Computed values

The initial uptake of (cyclopentadienyl)tris(dimethylamido)hafnium after the inhibitor benzaldehyde (100 Pa; a full layer wherever it stays) on W(110) (clean) vs. a-SiO2 (4.1 OH nm⁻²) (gas-phase precursor at a pressure of 10 Pa) was studied in transition-state theory on r²SCAN+rVV10 (no better than guessing on published processes) (remark: this method missed its lab check on sticking probabilities; first steps on ideal surfaces, not a film's selectivity; one patch of a glass that a learned potential made; the slab has a lower form; this approach missed its lab check on selectivity; uptake on W(110) is rough), where its log10 of the uptake rate on W(110) over that on SiO2 (150 °C) equals -8.9, its log10 of the uptake rate on W(110) over that on SiO2 (250 °C) equals -9.3 and its log10 of the uptake rate on W(110) over that on SiO2 (350 °C) equals -9.6.